Formula	Symmetry	Theory	Remark	Formation energy referenced to the Cm phases of MgGeO₃ and MgSnO₃ [meV/atom]
Mg₂SnGeO₆	Cm, #8	PBE+D3(BJ)	doubtful: it includes the strain energy of another functional's geometry	6.526